compound & space group & system & functional & result \\
\hline
Au$_2$Zn$_3$ & P$\bar{3}$m1 & Mössbauer signal from 197Au nuclei & r²SCAN & quadrupole splitting (Au) -0.78 mm/s; field gradient Vzz (Au) -7.33 ×10²¹ V/m²; field gradient's asymmetry (Au) 0.00 \\
tetragonal chalcocite (copper(I) sulfide) & - & p-type carriers & HSE06 + SOC & Seebeck coefficient at 900 K (doping 1e+18 per cm³) 828 μV/K; Seebeck coefficient at 900 K (doping 1e+19 per cm³) 630 μV/K; Seebeck coefficient at 900 K (doping 1e+20 per cm³) 432 μV/K; Seebeck coefficient at 900 K (doping 1e+21 per cm³) 234 μV/K \\
Li$_6$NI$_2$Br & I4/m & - & r²SCAN & field gradient Vzz (Br) 0.055 ×10²¹ V/m²; field gradient's asymmetry (Br) 0.00; quadrupole coupling size (Br) 0.413 MHz; highest NQR line (Br) 0.206 MHz \\
CeYCu$_2$O$_2$S$_2$ & P4mm & - & r²SCAN & cohesive energy 5.66 eV/atom; density 5.95 g/cm³ \\
CdAl$_2$SeS$_3$ & P1 & - & r²SCAN & rms displacement at 298 K (Se, a) 0.104 Å; rms displacement at 298 K (Se, b) 0.103 Å; rms displacement at 298 K (Se, c) 0.114 Å; rms displacement at 298 K (S, a) 0.105 Å; rms displacement at 298 K (S, b) 0.105 Å; rms displacement at 298 K (S, c) 0.101 Å \\
Mg$_3$Ga$_2$S$_6$ & R3 & - & r²SCAN & hole polaron mass 4.6 m_e \\
K2NiF4-type barium orthostannate & - & p-type carriers & HSE06 + SOC & Seebeck coefficient at 300 K (doping 1e+18 per cm³) 711 μV/K; Seebeck coefficient at 300 K (doping 1e+19 per cm³) 513 μV/K; Seebeck coefficient at 300 K (doping 1e+20 per cm³) 318 μV/K; Seebeck coefficient at 300 K (doping 1e+21 per cm³) 144 μV/K \\
Ag$_4$Bi$_2$O$_5$ & Pnna & - & r2SCAN + SOC & undoped conductivity over relaxation time (a, 900 K) 2.6e-05 ×10¹⁸ per Ω m s; undoped conductivity over relaxation time (b, 900 K) 8.8e-05 ×10¹⁸ per Ω m s; undoped conductivity over relaxation time (c, 900 K) 7.8e-05 ×10¹⁸ per Ω m s \\